Simulation summary

* cleavage of the IrH2–H bond in gas-phase IrH3: PBE0-D3(BJ)//ωB97X-D3(BJ) (remark: not checked against measurements) bond strength (BDE, 0 K) 3.07 eV
* gas-phase dissociation CpH → Cp + H, parent molecule: cyclopentadiene: r²SCAN-D4//ωB97X-D3(BJ) (remark: not checked against measurements) bond strength (BDE, 0 K) 3.25 eV
* cleavage of the CoO(OH)–OH bond in gas-phase CoO(OH)2: r²SCAN-D4//ωB97X-D3(BJ) (remark: not checked against measurements; the double hybrid and the other functionals disagree) bond strength (BDE, 0 K) 2.82 eV
* the gas-phase dissociation GaClBr → GaCl + Br: CCSD(T)//ωB97X-D3(BJ) (remark: not checked against measurements) bond strength (BDE, 0 K) 1.41 eV
* gas-phase dissociation MeN=CH2 → CH2NCH2 + H, parent molecule: N-methylmethanimine: B2GP-PLYP-D3(BJ)//ωB97X-D3(BJ) (remark: not checked against measurements) bond strength (BDE, 0 K) 3.70 eV
* gas-phase dissociation Rh(acac)(chd) → Rh(acac) + chd, acac: acetylacetonato, chd: 1,3-cyclohexadiene: B2GP-PLYP-D3(BJ)//ωB97X-D3(BJ) (remark: not checked against measurements; a ground state's spin is unsure) bond strength (BDE, 0 K) 3.69 eV
* gas-phase dissociation ZnEt(OMe) → ZnEt + OCH3: PBE0-D3(BJ)//ωB97X-D3(BJ) (remark: not checked against measurements) bond strength (BDE, 0 K) 3.43 eV
* cleavage of the Se(NH2)–Br bond in gas-phase SeBr(NH2): ωB97M-V//ωB97X-D3(BJ) (remark: not checked against measurements) bond strength (BDE, 0 K) 1.99 eV